DFT results

Ba6La2Ga4O15 (Cc, monoclinic); HSE06; theoretical lowest direct bandgap 5.20 eV; theoretical band gap in the presence of spin-orbit coupling 5.17 eV
Ta6MnFe5 (Immm, orthorhombic); r2SCAN; theoretical band gap in the presence of spin-orbit coupling 0.00 eV